Simulation summary

* Th2Ag (space group I4/mcm), on the lattice of Th2In: r2SCAN (remark: without LO-TO splitting) top zone-centre optical mode 117 cm-1
* GaTaO4 (space group I41/amd), on the lattice of AlTaO4: PET-OMAD-S (machine-learned potential) (remark: without LO-TO splitting) top zone-centre optical mode 980 cm-1
* monoclinic Co3Mn (space group C2/m): PET-OMat-S (machine-learned potential) (remark: without LO-TO splitting) top zone-centre optical mode 245 cm-1
* ScSbO4 (space group I41/amd), on the lattice of ScPO4: PBEsol (remark: without LO-TO splitting) top zone-centre optical mode 1120 cm-1